Hf2VB6 in P6/mmm by r2SCAN meta-GGA → second-order elastic constant C33 414.4 GPa, second-order elastic constant C44 237.4 GPa, VRH Poisson's ratio 0.165, longitudinal wave speed cL in a polycrystal 7.761 km s⁻¹, polycrystalline transverse sound velocity 4.916 km s⁻¹, elastic-constant Debye temperature TD 767.0 K
TlGaF6 in R-3, rhombohedral, fixed InGaF6 cell by GGA-PBEsol → second-order elastic constant C33 76.84 GPa, second-order elastic constant C44 44.29 GPa, longitudinal wave speed cL in a polycrystal 3.279 km s⁻¹, polycrystalline transverse sound velocity 1.982 km s⁻¹, elastic-constant Debye temperature TD 276.1 K
Zr3C2 in P4/mbm by GGA-PBEsol → second-order elastic constant C33 334.4 GPa, second-order elastic constant C44 122.3 GPa, VRH Poisson's ratio 0.240, longitudinal wave speed cL in a polycrystal 6.697 km s⁻¹, polycrystalline transverse sound velocity 3.919 km s⁻¹, elastic-constant Debye temperature TD 547.1 K
InAlB2N4 in I-42m, tetragonal by r2SCAN meta-GGA → second-order elastic constant C33 465.1 GPa, second-order elastic constant C44 159.8 GPa, VRH Poisson's ratio 0.251, empirically predicted hardness HV 22.09 GPa, longitudinal wave speed cL in a polycrystal 9.344 km s⁻¹, polycrystalline transverse sound velocity 5.386 km s⁻¹